DFT results

ωB97X-D3(BJ) gives the gas-phase reaction between Ta(CH3)3Cl2 and SiHCl yielding the insertion product Ta(SiHClCH3)(CH3)2Cl2 a Hirshfeld atomic charge q(Ta) in the product of 0.52 e and a Hirshfeld atomic charge q(Si) in the product of 0.20 e.